Computed values

compound & symmetry & system & method & remark & result \\
\hline
Ta & Im-3m & slip by [001] on (110) & PBEsol on r²SCAN geometries & not checked against measurements & γ$_{us}$ (normal relaxation only) 1713 mJ/m² \\
N3≡Ga• dangling bond near the SiO$_{2}$/GaN polar-face interfaces & - & 0.7 Å into the GaN from interface 1, the Ga face, (0001), of GaN against SiO2, total charge 0, reaction: Ga-H + H2O → Ga-OH + H2 & HISS & one path at one site in one model; an end point may not be fully relaxed; more than one step, with one saddle converged; not checked against measurements & E(TS) w.r.t. isolated passivated site (q = 0) + gas-phase H$_{2}$O 1.13 eV \\
F⁻-assisted reaction Si(OSiH$_{3}$)$_{2}$(OH)-OSiH$_{3}$ + H2O (aq, Si-O cleavage, SiO$_{2}$ cluster model) & - & explicit solvation by 3 further H2O, 1 mol dm⁻³ etchant, by an associative mechanism & ωB97M-V/SMD//B3LYP-D4 & this method missed its lab check & relative electronic energy of the pre-reactive complex (separated reactants set to zero) -51.8 kJ mol⁻¹; E$_{el}$(TS1, Si-O formation) − E$_{el}$(separated reactants) -20.0 kJ mol⁻¹; E$_{el}$(INT1, adduct) − E$_{el}$(separated reactants) -29.4 kJ mol⁻¹; electronic energy of the transition state involving 2 hydrogen transfers (TS2) referenced to the infinitely separated reactants -2.2 kJ mol⁻¹; ΔE$_{elec}$ of INT2 (adduct) vs. separated reactants -21.6 kJ mol⁻¹; relative electronic energy of TS3 (H transfer, separated reactants set to zero) -22.0 kJ mol⁻¹ \\
bare Ru(0001) versus methylated amorphous SiO$_{2}$ (a model of SiOCH), with 2.8 Si-CH$_{3}$ and 1.4 OH per nm² & - & initial uptake of bis(ethylcyclopentadienyl)ruthenium after the inhibitor benzaldehyde (100 Pa; a full layer wherever it stays), partial pressure of the precursor: 10 Pa & transition-state theory on optB88-vdW//r²SCAN+rVV10 (no better than guessing on published processes) & r2SCAN+rVV10 missed its lab check on sticking probabilities; first steps on ideal surfaces, not a film's selectivity; one patch of a glass that a learned potential made; the slab may have a lower form; this approach missed its lab check on selectivity; uptake on Ru(0001) is rough; uptake on SiOCH is rough & log10 of the uptake rate ratio of Ru(0001) to SiOCH at 250 °C 1.5; log10 of the uptake rate ratio of Ru(0001) to SiOCH at 350 °C 0.4 \\